Simulation summary

At the r²SCAN+rVV10//rev-vdW-DF2 level, the HfSi(210) surface reaction SiF3I* → SiF3* + I* (Si-terminated slab, cell edges b < c < a) (remark: not checked against measurements) shows a reaction energy with each species adsorbed separately of -1.43 eV.

According to PW6B95-D3(BJ)//ωB97X-D3(BJ), the In(CH3)3···(CH3)2NNH2 reactant complex on the gas-phase protonolysis pathway to In(CH3N(CH3)NH)(CH3)2 + CH4 (singlet) (remark: not checked against measurements) has a 298 K enthalpy referenced to the isolated reactants of -68.2 kJ/mol.

According to PBEsol, Zr on a lattice site in Au (remark: this method missed its lab check) has a relaxation volume ΔV_rel of 3.6 Å3, a dE_f/dε for biaxial strain in the (111) plane, tension positive of -24 meV/% and a strain derivative of the defect formation energy under uniaxial tension along [100] of -3 meV/%.

According to r2SCAN, Zn impurity at the coincidence interface of (110)-oriented Mo and (0001)-oriented Ru (one solute atom per 1.05 nm², matched at 15:16 surface cells, rotated by 24.7°, Ru strained by 3% and 0.9%) (remark: not checked against measurements; an idealized interface, with no sites tried inside the Ru) has a solute energy on the Ru cleavage surface minus that on a substitutional site in bulk Mo (negative means segregation) of -0.85 eV.

At the rev-vdW-DF2 level, O on B's site beside O on N's site in free-standing monolayer h-BN (remark: the same atoms are lower as another defect; such values missed their lab check) shows a donor level (+/0) above Ev of -0.48 eV, a position of the +1/0 defect transition level relative to E_vac of -6.45 eV, an acceptor level (0/−) above Ev of 3.83 eV and a position of the 0/-1 defect transition level relative to E_vac of -2.14 eV.

At the r2SCAN level, an extra Ge atom in amorphous AlN (charge +2, mean over cells' lowest sites) (remark: this method missed its lab check; a learned potential made the glass) shows a shortest Ge–X distance (X = any atom) of 1.85 angstrom.

According to HSE06 at r²SCAN's lattice, the complex formed by a Ga dopant on an Al site and a C dopant on a N site in AlN (charge -1, C3v symmetry) has a ⟨d(C–Al)⟩ over 3 Al neighbors of the defect C of 1.889 angstrom.

At the r²SCAN ΔSCF on r²SCAN+rVV10 geometries level, a C atom (in C8H23N4Ta; bonded to 2 H and N) of the adsorbed product of the step O-Ta(NMe2)4* + H → O-Ta(NMe2)3(NMeCH2)* + H2 (earlier: Ta(NMe2)5 binds at O-H and loses NMe2 as HNMe2) on α-cristobalite SiO2(101) surface with 4.9 single silanol groups per nm² (coverage 0.61 per nm²) (remark: not checked against measurements; the product may have lower forms) shows a ΔEB(C 1s) relative to C bonded to 3 H and N in the free Ta(NMe2)5 molecule of -0.81 eV, an initial-state part of the C 1s shift (relative to C bonded to 3 H and N in gaseous Ta(NMe2)5) of 0.87 eV and a final-state (screening) part of the C 1s shift (relative to C bonded to 3 H and N in gaseous Ta(NMe2)5) of -1.68 eV.

According to ωB97M-V/SMD//B3LYP-D4 with no outer waters, the aqueous conversion of [Y(C2H4NO2)(OH)(H2O)5]⁺ (dodecahedral, singlet, ligand bound by 1 amine N and 1 carboxyl O) to [Y(C2H4NO2)(OH)(H2O)4]⁺ (pentagonal bipyramidal, singlet, ligand bound by 1 amine N and 1 carboxyl O) (balanced by liquid water; ligand, in any protonation state: glycinate) (remark: not checked against measurements) has a ΔG⦵ at 25 °C of -2.9 kJ/mol.

At the r²SCAN with semicore states level, an O atom (bonded to 2 In and 2 Zn at 1.99 to 2.18 Å) (the lower in coupling of 2 such) in In-Ga-Zn oxide (amorphous, 2:1:3 metal atomic ratio) (defect-free, quenched sample 4) (remark: such values missed their lab check; a learned potential made the glass; the sign means little, as η is near 1) shows a ¹⁷O quadrupolar coupling constant C_Q of -2.80 MHz.

At the ωB97X-D3(BJ) level, the gas-phase protolysis MoCp2Cl2 + CH3OH → Mo(CH3O)Cp2Cl + HCl shows an internuclear separation of the reacting Mo–Cl bond in the first reactant of 2.44 angstrom, a Mayer bond order in reactant 1 of the Mo–Cl bond involved in the reaction of 0.91, a Hirshfeld charge q_Mo in reactant 1 of 0.50 e, a reacting H-O bond distance in reactant 2 of 0.96 angstrom and a Mayer bond order (MBO) of the reactive H–O bond in the second reactant of 0.98.

At the PBE0-D3(BJ)//ωB97X-D3(BJ) level, the gas-phase elimination of Hacac (enol acetylacetone) from Rh(acac)(cod) + H2O2, forming Rh(OOH)(cod) (Hacac: acetylacetone (enol), acac: acetylacetonate, cod: 1,5-cyclooctadiene) (remark: the same calculation in ωB97M-V missed its lab check on transition metals' reaction enthalpies) shows an enthalpy change from reactants to products at 298 K of 91.3 kJ/mol.